Simulation summary

Cs2SrSn2Se4 in C2/m by HSE06 → computed band gap Eg 1.2 eV
MoMn2Al (110) surface in P4/mmm, no. 123, t_film = 8.3 Å by r2SCAN (remark: doubtful) → computed band gap Eg 0.0 eV
RaCd2As2 (11-20) surface in P-3m1, no. 164, t_film = 4.5 Å by HSE06 → computed band gap Eg 1.4 eV
RbZnI3 in C2/m, no. 12 by HSE06 → computed band gap Eg 4.2 eV